| Crystal | Symmetry | Case | Theory | Result |
|---|---|---|---|---|
| PdGd₄O₇ | #12 | - | DFT-r2SCAN | bulk modulus 139 GPa |
| Bi₂TeSe₆ | #166 | - | r²SCAN+rVV10 | formation energy -0.14 eV/atom |
| rhombohedral perovskite AlBiO₃ | - | - | AFQMC on cohesion (against r²SCAN) | correction by AFQMC to the cohesive energy 0.03 eV per atom |
| NaK₂CsGe₂Si₂ | #62 | (011) surface | DFT-r2SCAN | surface energy 0.32 J/m2 |
| NiCa₂N₂ | #139 | - | DFT-r2SCAN | density 3.63 g/cm³; energy above competing phases -55 meV/atom; cohesive energy 4.53 eV/atom |
| Ir3O5 | C2/c | - | DFT-r2SCAN | density 12.32 g/cm³; energy above competing phases 284 meV/atom; cohesive energy 5.05 eV/atom; states at Fermi level 0.34 per eV per atom |
| VMgO₂ | #13 | (101) surface | DFT-r2SCAN | surface energy 1.25 J/m2 |
| β-HgS | #216 | - | the relaxation of a second structure type (r²SCAN+rVV10) | calculated change of the functional's gap to the rock-salt form 0.00 eV; change of volume to the rock-salt form -19.4 % |